Simulation summary

In5AlN3P3 (P3m1), +3.6% shear strain between [0001] and [1-100] | HSE06 | calculated band-gap energy 0.00 eV
orthorhombic InLaO3 (No. 62) | DD-r²SCANH | calculated band-gap energy 5.26 eV
SnPtS3Te (Cm) | rVV10 (remark: doubtful: it relaxed to a cell whose proportions differ from the given one's by over 8%) | calculated band-gap energy 0.00 eV
Al2AuBaGe (No. 107) | HSE06 | calculated band-gap energy 0.00 eV